DFT results

* hydroxylated α-cristobalite SiO2(101) (single silanols, 4.9 OH/nm²), band of the Si-O stretch of O bonded to Al and Si (mixed with the Al-O stretch of O bonded to Al and Si; one mode per cell) at the reacting site after the step O-SiMe3* + AlCl3 → O-AlCl2* + SiMe3Cl (earlier: SiMe3(NMe2) binds at O-H and loses NMe2 as HNMe2), slab model with a cell area of 1.6 nm²: PBEsol (remark: such values missed their lab check in r2SCAN+rVV10; the product may have lower forms) harm. freq. 1106 cm^-1
* bare MgO(100) surface with no adsorbates, band of the rock of CH3 bonded to Si (mixed with the antisymmetric Si-C stretch of CH3 bonded to Si; the 3rd highest in wavenumber of 3 such; one mode per cell) at the reacting site after the step SiMe3(NMe2) → SiMe3* + NMe2*, slab model with a cell area of 1.4 nm²: HSE06-D3(BJ) (remark: such values missed their lab check in r2SCAN+rVV10; the product may have lower forms) harm. freq. 699 cm^-1
* bare Mo(110), band of the rock of CH3 bonded to N (the 2nd highest in wavenumber of 4 such; one mode per cell) at the reacting site before the step NMe2* → MeN=CH2* + H* (earlier: NMe2 is adsorbed alone), 1.1 nm² cell: r²SCAN+rVV10 (remark: such values missed their lab check in r2SCAN+rVV10) harm. freq. 1122 cm^-1, harmonic vibrational frequency upon H-to-D isotopic substitution 913 cm^-1
* amorphous InGaZnO4 with 6.9 OH per nm², band of the bend of OH bonded to Ga and In (the lower in wavenumber of 2 such; one mode per cell) at the reacting site before the step O-MoO2Cl* + H2O → O-MoO2(OH)* + HCl (earlier: MoO2Cl2 binds at O-H and loses Cl as HCl), 1.2 nm² cell: rev-vdW-DF2 (remark: such values missed their lab check in r2SCAN+rVV10; one small patch, and a learned potential made the glass) harm. freq. 667 cm^-1
* Si(110) surface with all other sites capped by H, band of the symmetric Sn-H stretch of SnH3 bonded to Si (one mode per cell) at the reacting site after the step SnH4(g) → SnH3* + H* (at two bonded surface atoms (bare Si and bare Si)), slab model with a cell area of 1.3 nm²: PBEsol (remark: the product may have lower forms) harm. freq. 1843 cm^-1
* beta-Ga2O3 in C2/m, Si on Ga's site next to interstitial O, charge -1, at a 4-fold site of Ga, C1 symmetry, local vibrational mode: the 2nd highest of 3: r2SCAN (remark: its lab check passed, but had no case like this; the structure may be metastable in r2SCAN) harm. freq. 871 cm^-1, harmonic frequency with the defect's ²⁸Si replaced by ³⁰Si 869 cm^-1, harmonic frequency ω with the defect oxygen atom labeled as ¹⁸O instead of ¹⁶O 865 cm^-1, localized-mode frequency in the harmonic approximation with an O at 2.34 Å from the defect's O labeled as ¹⁸O rather than ¹⁶O 854 cm^-1
* 2H-WSe2 in P63/mmc, O on Se's site next to a vacancy of Se, 2H polytype, at the measured lattice, charge -1, Cs but nearly C3v symmetry, local vibrational mode: the highest of 3: r2SCAN harm. freq. 565 cm^-1, harmonic frequency ω with the defect oxygen atom labeled as ¹⁸O instead of ¹⁶O 535 cm^-1
* wurtzite GaN in P63mc, In on Ga's site next to interstitial F, charge -1, Cs symmetry, local vibrational mode: the 6th highest of 7 found about its light atoms, in a phonon gap: r2SCAN (remark: its lab check passed, but had no case like this; further local modes may be missing) harm. freq. 395 cm^-1
* indium(III) phosphide, O_i, charge 0, C1 but nearly Cs symmetry, local vibrational mode: the 2nd highest of 5 found about its light atoms: r2SCAN (remark: the defect has a further local mode, which wasn't calculated) harm. freq. 399 cm^-1, harmonic frequency calculated in the 64-atom host supercell with one k-point 402 cm^-1, harmonic frequency ω with the defect oxygen atom labeled as ¹⁸O instead of ¹⁶O 389 cm^-1
* ordered Hf0.5Zr0.5O2 in No. 7, (N_O–W_Hf) defect complex, polar orthorhombic phase, Hf and Zr in alternate (001) planes, charge +3, at a 3-fold site of O, C1 symmetry, local vibrational mode: the 2nd highest of 2: HSE06 at r²SCAN's lattice (remark: its lab check passed, but had no case like this; the structure may be metastable in r2SCAN; may lie within the host's longitudinal optical band) harm. freq. 887 cm^-1
* amorphous Al2O3 surface carrying 7.2 × 10¹⁴ OH/cm², band of the O-H stretch of hydrogen-bonded OH bonded to two Al (the lower in wavenumber of 2 such; one mode per cell), slab model with a cell area of 1.1 nm²: PBEsol (remark: such values missed their lab check in r2SCAN+rVV10; one small patch, and a learned potential made the glass) harm. freq. 3128 cm^-1
* bare Ir(111), band of the C-H stretch of CH bonded to two C and Co (5 modes per cell) at the reacting site after the step CoCp(CO)2 → Co(C5H5)(CO)* + CO*, 1.0 nm² cell: PBEsol (remark: such values missed their lab check in r2SCAN+rVV10; the product may have lower forms) harmonic vibrational frequency (intensity-weighted average) 3143 cm^-1
* β-Si3N4(0001) surface terminated with 6.0 NH2 and 6.0 NH per nm², gain peak (mostly the O-C stretch of CH3 bonded to O) in the infrared difference spectrum (after less before, reacting groups only, field normal to the surface, 20 cm-1 line width) of the step N-H* + SiPh(OMe)3 → N-SiPh(OMe)2* + MeOH, slab model with a cell area of 1.5 nm²: r²SCAN+rVV10 (remark: such values missed their lab check in r2SCAN+rVV10; the product may have lower forms) harm. freq. 1087 cm^-1
* ruthenium(0001) carrying a quarter monolayer of oxygen in hcp hollows, (2×2), band of the skeletal bend at CH bonded to two C and Ru (mixed with the antisymmetric Ru-C stretch of CH bonded to two C and Ru; 3 modes per cell) at the reacting site after the step RuCp2 → C10H9Ru* + H* (RuCp2 dissociates at a C-H bond of a ring), slab model with a cell area of 1.0 nm²: r²SCAN+rVV10 (remark: such values missed their lab check in r2SCAN+rVV10; the product may have lower forms) harmonic vibrational frequency (intensity-weighted average) 596 cm^-1, harmonic vibrational frequency upon H-to-D isotopic substitution 525 cm^-1
* cadmium telluride, (P_Te–V_Cd) defect complex, charge -2, C3v symmetry, local vibrational mode: the highest of 2, 2-fold degenerate: HSE06 at r²SCAN's lattice harmonic frequency calculated in the 64-atom host supercell with one k-point 302 cm^-1
* monoclinic zirconium oxide, (N_O–Si_Zr) defect complex, charge +2, at a 3-fold site of O, C1 symmetry, local vibrational mode: the only one, mainly a stretch of O-N: PBEsol at r²SCAN's lattice (remark: its lab check passed, but had no case like this) harm. freq. 1084 cm^-1
* hexagonal lanthanum(III) oxide, (Y_La–H_i) defect complex, charge +1, C1 symmetry, local vibrational mode: the highest of 3, mainly a stretch of O-H: r2SCAN (remark: rough, as the stretch pulls hard on its neighbours) harm. freq. 3383 cm^-1, wavenumber ν̃ in the harmonic approximation for ²H on the defect's H site 2467 cm^-1, harmonic LVM frequency with one ¹⁶O located 0.98 Å from the defect H replaced by ¹⁸O 3371 cm^-1
* 4H-silicon carbide in No. 186, (F_C–Mg_Si) defect complex, 4H polytype, charge +1, Cs symmetry, local vibrational mode: the only one, mostly of atoms other than the defect's Mg and F: PBEsol at r²SCAN's lattice (remark: may depend on the cell's size and k-points; may lie within the host's longitudinal optical band) harm. freq. 955 cm^-1
* zinc-blende GaP in F-43m, N on P's site next to Te on P's site, charge +1, Cs symmetry, local vibrational mode: the 3rd highest of 3: r2SCAN harm. freq. 472 cm^-1, harmonic frequency calculated in the 64-atom host supercell with one k-point 479 cm^-1, localised-mode wavenumber in the harmonic approximation for ¹⁵N rather than ¹⁴N on the defect's N site 458 cm^-1
* α-calcium fluoride, (O_F–V_F) defect complex, charge -1, C2v symmetry, local vibrational mode: the highest of 3: PBEsol at r²SCAN's lattice harm. freq. 466 cm^-1
* zinc-blende Si0.5Ge0.5 in No. 216, (C_Si–V_Si) defect complex, an ordered alloy, charge +1, Cs symmetry, local vibrational mode: the highest of 3: PBEsol at r²SCAN's lattice (remark: the cell may be too small; may depend on the cell's size and k-points) harm. freq. 533 cm^-1
* otherwise H-covered Ge(001)-2×1, band of the antisymmetric deformation of GeH3 bonded to Ge (4 modes per cell) at the reacting site after the step Ge2H6(g) → GeH3* + GeH3* (at the two atoms of one dimer (bare Ge and bare Ge)), 2.6 nm² cell: rev-vdW-DF2 (remark: the product may have lower forms) harmonic vibrational frequency (intensity-weighted average) 845 cm^-1
* aluminum arsenide, (Si_Al–Si_Al) defect complex, charge 0, Cs symmetry, local vibrational mode: the 2nd highest of 6 found about its light atoms, in a phonon gap: HSE06 at r²SCAN's lattice (remark: its lab check passed, but had no case like this; the defect has a further local mode, which wasn't calculated) harmonic frequency calculated in the 64-atom host supercell with one k-point 324 cm^-1
* AlN(10-10) slab with a single H adsorbed on every top-layer N and a single NH2 on every top-layer Al, band of the bend of NH bonded to three Al (the highest in wavenumber of 3 such; one mode per cell) at the reacting site after the step N-H* + N-Hf(NH2)3* → (N)2Hf(NH2)2* + NH3 (earlier: HfCl4 binds at N-H and loses Cl as HCl, then NH3 replaces the grafted group's Cl with NH2, releasing HCl (three times)), slab model with a cell area of 0.9 nm²: rev-vdW-DF2 (remark: the product may have lower forms) harm. freq. 1058 cm^-1